First-principles data

1. lonsdaleite (carbon) [P63/mmc], (0001) surface plane, H-terminated 6.2 Å slab: GGA-PBEsol ionization potential (IP) 3.52 eV